Calculated properties

F-43m BeTe(110) on I-42d ZnGeAs2(110), fit 4 | r2SCAN+rVV10 with HSE06 band edges (remark: this method missed its lab check) | VBO (BeTe − ZnGeAs<sub>2</sub>): -0.45 eV | CBO (BeTe − ZnGeAs<sub>2</sub>): 0.91 eV